Simulation summary

Compound & Symmetry & Theory & Result \\
\hline
NiPdZn2 & P4/mmm & r²SCAN & G 59.1 GPa; Young's modulus of elasticity 158 GPa; Poisson's ratio σ 0.34; crystal density 9.63 g cm⁻³; bulk modulus B 165 GPa; universal elastic anisotropy index 2.7 \\
triclinic Tl₄Ta₂S₁₁ & P-1 & r2SCAN + SOC & E_g (r2SCAN+SOC) 1.56 eV \\